DFT results

Compound & Case & Method & Remark & Result \\
\hline
α-quartz SiO$_{2}$ & Si vacancy adjacent to an As-for-Si substitution (V$_{\mathrm{Si}}$–As$_{\mathrm{Si}}$), charge 0, spin 1/2, about C1 symmetry, nucleus: As with 4 O at 1.60 to 1.73 Å, part of the defect, 3.85 Å from the atom with the most spin & r2SCAN on HSE06 geometries & the isotropic part lacks core polarization; in a test radical the isotropic part was over 25% off the all-electron value & ⁷⁵As isotropic hyperfine coupling constant a$_{iso}$ -0.75 MHz; axial hyperfine interaction parameter b for ⁷⁵As (where A∥ = a + 2b) 0.23 MHz \\
single Li atom on unsupported pristine trigonal-prismatic (1H) monolayer MoS$_{2}$ at 2% equibiaxial tensile strain & as adsorbed, periodic sheet model with 81 atoms & r2SCAN+rVV10 & the spin state depends on the k-mesh & E$_{HOMO}$ vs. vacuum level on the side with the atom -4.34 eV; LUMO level, with the atom-side vacuum level as zero -4.26 eV \\
V_O-2H complex in a-InGaZnO with In:Ga:Zn = 2:1:3 & - & HISS & a learned potential made the glass; not checked against measurements & SD over sites of the lowest one-hop barrier, H moving among the metal atoms, q = 0 0.66 eV \\
elementary step CH$_{3}$CNHCH$_{2}$* + * → CH$_{3}$CNHCH* + H* on Ir(111) & - & harmonic transition-state theory on r2SCAN+rVV10//rev-vdW-DF2 & the same calculation in rev-vdW-DF2 missed its lab check on barriers & log10 of the forward rate constant in s⁻¹ at 200 °C 9.2; log10 of the forward rate constant in s⁻¹ at 300 °C 9.9; log10 of the forward rate constant in s⁻¹ at 400 °C 10.3; log10 of the reverse rate constant in s⁻¹ at 300 °C, per site at unit coverages 6.6 \\